{"compound": "diamond (carbon)", "system": "As(C)–Mg(C) complex, charge 0, spin 1/2, about C3v symmetry, nucleus: C with 3 C at 1.52 to 1.53 Å and 1 As at 1.83 Å, 1.83 Å from the atom with the most spin, mean of 3 alike", "method": "r²SCAN on HSE06 geometries", "remark": "in a test radical the isotropic part was over 25% off the all-electron value", "¹³C isotropic hyperfine parameter a_iso [MHz]": 11.0, "b(¹³C) (where A∥ = a + 2b) [MHz]": 2.68}
{"compound": "4H-silicon carbide", "space_group": "P6₃mc, no. 186", "system": "Pd(Si) center, 4H polytype, charge -2, spin 1, on the hexagonal site of Si, about C3v symmetry, nucleus: C with 4 Si at 1.87 to 1.90 Å, 4.77 Å from the atom with the most spin, mean of 6 alike", "method": "PBEsol on HSE06 geometries", "remark": "the ground state is unsure", "¹³C isotropic hyperfine parameter a_iso [MHz]": 9.17, "b(¹³C) (where A∥ = a + 2b) [MHz]": 1.64, "integrated spin magnetization in the atom's Voronoi volume [electrons]": 0.031}